compound  space group  method  remark  formation energy referenced to the P-3m1 phases of CaAt2 and CaI2 [meV per atom]
Ca3At4I2  No. 2  r2SCAN+rVV10  doubtful: it includes the strain energy of another functional's geometry  0.999